When Th3BSe2 [#12] is calculated with r²SCAN+rVV10, the reflectivity (450 nm) is 29 %, the reflectivity (550 nm) is 34 %, the reflectivity (633 nm) is 34 % and the reflectivity (650 nm) is 34 %.
We ran DFT-r2SCAN on La3Rh4Si4 [I-43m] and found that its reflectivity (450 nm) is 48 %, its reflectivity (550 nm) is 43 %, its reflectivity (633 nm) is 52 % and its reflectivity (650 nm) is 53 %.
When Ca2AuTe [#63] is calculated with r²SCAN+rVV10, the reflectivity (450 nm) is 36 %, the reflectivity (550 nm) is 31 %, the reflectivity (633 nm) is 25 % and the reflectivity (650 nm) is 23 %.
We ran DFT-r2SCAN on ZnIn12Bi3 [#123] and found that its reflectivity (450 nm) is 83 %, its reflectivity (550 nm) is 81 %, its reflectivity (633 nm) is 81 % and its reflectivity (650 nm) is 82 %.
When MgNiPtGa [I-4m2] is calculated with DFT-r2SCAN, the reflectivity (450 nm) is 50 %, the reflectivity (550 nm) is 51 %, the reflectivity (633 nm) is 59 % and the reflectivity (650 nm) is 60 %.
When La2CuZn3 [Pmm2] is calculated with DFT-r2SCAN, the reflectivity (450 nm) is 54 %, the reflectivity (550 nm) is 64 %, the reflectivity (633 nm) is 65 % and the reflectivity (650 nm) is 66 %.
We ran DFT-r2SCAN on MgHf2Pt2 [P4/mbm] and found that its reflectivity (450 nm) is 48 %, its reflectivity (550 nm) is 52 %, its reflectivity (633 nm) is 54 % and its reflectivity (650 nm) is 54 %.
We ran DFT-r2SCAN on Ca5ZnGa4 [#123] and found that its reflectivity (450 nm) is 54 %, its reflectivity (550 nm) is 58 %, its reflectivity (633 nm) is 69 % and its reflectivity (650 nm) is 70 %.
We ran DFT-r2SCAN on LaMg2P2 [#164] and found that its reflectivity (450 nm) is 31 %, its reflectivity (550 nm) is 23 %, its reflectivity (633 nm) is 20 % and its reflectivity (650 nm) is 19 %.
We ran DFT-r2SCAN on Zr2AlB2 [#65] and found that its reflectivity (450 nm) is 49 %, its reflectivity (550 nm) is 47 %, its reflectivity (633 nm) is 47 % and its reflectivity (650 nm) is 47 %.
When LaY2Pt9 [R-3m] is calculated with DFT-r2SCAN, the reflectivity (450 nm) is 60 %, the reflectivity (550 nm) is 63 %, the reflectivity (633 nm) is 63 % and the reflectivity (650 nm) is 62 %.
When Ir3Ge2 [#63] is calculated with DFT-r2SCAN, the reflectivity (450 nm) is 50 %, the reflectivity (550 nm) is 49 %, the reflectivity (633 nm) is 50 % and the reflectivity (650 nm) is 51 %.